Simulation summary

| formula | case | functional | remark | infrared intensity (per cell, field normal to the surface) [km/mol] |
|---|---|---|---|---|
| SiO2(101) (α-cristobalite, 4.9 single silanols/nm²) | band of the Zr-O stretch of OH bonded to Zr (mixed with the motion of the slab's own bonds; one mode per cell) at the reacting site after the step Zr-O-H* + HfCl4 → Zr-O-HfCl3* + HCl (earlier: ZrCl4 binds at O-H and loses Cl as HCl, then H2O replaces the grafted group's Cl with OH, releasing HCl (three times)), cell area 1.6 nm² | rev-vdW-DF2 | not checked against measurements; the product may have lower forms; less sure, as it couples to atoms that were held | 0.0 |